DFT results

Sc$_{5}$As$_{3}$ (P6$_{3}$/mcm), neutral Sc vacancy defect (Vac$_\text{Sc}$) (8-fold site), 48-atom cell
functional: HISS
N(E) within ~0.4 eV of E$_{F}$: 0.507 states/eV per atom

ScIr2In (Fm-3m)
functional: DFT-LDA
remark: doubtful: the average over energy may be far from the value at the Fermi level itself, and can even change the other way
N(E) within ~0.4 eV of E$_{F}$: 0.358 states/eV per atom

VPt3Se6Te2 (P-3m1)
functional: DFT (PBEsol)
N(E) within ~0.4 eV of E$_{F}$: 0.466 states/eV per atom
spin polarization P close to the Fermi level: 48.05 %
largest atomic spin magnetic moment: 1.543 μB

Sn8Ge3Si5 (Pm), Ga substituting for Sn (site 2 of 8), 1 in 16
functional: r2SCAN meta-GGA
N(E) within ~0.4 eV of E$_{F}$: 0.114 states/eV per atom